DFT results

1. amorphous Ta$_{50}$C$_{25}$N$_{25}$ with one Ta atom replaced by Si, arithmetic mean over sites: DFT-r2SCAN (remark: not checked against measurements; a learned potential made the glass) E$_{sub}$ with μ_Si and μ_Ta set to the bulk elements 2.19 eV
2. bare AlN(10-10), band of the rock of CH3 bonded to N (the 2nd highest in wavenumber of 4 such; one mode per cell) at the reacting site after the step SiMe3(NMe2) → SiMe3* + NMe2*, 0.9 nm² cell: r²SCAN+rVV10 (remark: not checked against measurements; the product may have lower forms) infrared intensity per cell for polarization perpendicular to the surface 0.8 km/mol
3. gaseous NiF(acac), name: (acetylacetonato)fluoronickel: B2GP-PLYP-D3(BJ)//ωB97X-D3(BJ) (remark: the singlet is spin-contaminated, so the true gap may differ much) singlet energy relative to the triplet (without ZPE) 0.53 eV
4. solid Ti(C8H14NO2)2(OiPr)2 (C8H14NO2 has SMILES CCN(CC)C(=O)C=C(C)[O-]), molecular crystal, space group P21/c, 4 formula units per primitive cell, hypothetical packing copied from the Zr analogue: rev-vdW-DF2 (remark: this method missed its lab check on differences between like compounds; this functional's sublimation energies depend on the pseudopotentials) magnitude of the static lattice energy (vibrations neglected) 172.4 kJ/mol, Δ$_{sub}$H at 298 K (approximated by static Δ$_{sub}$E − 2RT) 167.4 kJ/mol, ΔE (crystal → unrelaxed gas-phase molecules) 192.0 kJ/mol, conformational energy change from the in-crystal to the relaxed gas-phase geometry -19.6 kJ/mol
5. interstitial F at the Σ5 (310)[001] symmetric tilt grain boundary in fluorite NiSi$_2$, ground-state solute position, one solute per 0.92 nm² of boundary: DFT-r2SCAN distance from the F solute to the nearest Si atom 1.69 Å, q$_{Bader}$ of the F solute -0.92 e, fluorine solute atomic volume from Voronoi analysis 14.0 Å^3
6. gaseous AlH(NH3), name: amminehydridoaluminium: binary-encounter-Bethe (BEB) theory on Hartree-Fock orbitals with an ωB97M-V threshold (remark: not checked against measurements) maximum total electron-impact ionization cross section 8.20 Å², E(σ$_{max}$) for electron-impact ionization 50 eV
7. gas-phase proton-transfer reaction B(CH$_3$)$_3$ + HCl → BCl(CH$_3$)$_2$ + CH$_4$: ωB97X-D3(BJ) entropy change of the reaction at 298 K and 1 bar 1.5 J/(mol K), zero-point energy difference (products minus reactants) 8.4 kJ/mol
8. gaseous RuO2I, name: iododioxoruthenium: ωB97M-V//ωB97X-D3(BJ) (remark: a ground state's spin is unsure) energy change on structural relaxation of the cation after vertical ionization -0.02 eV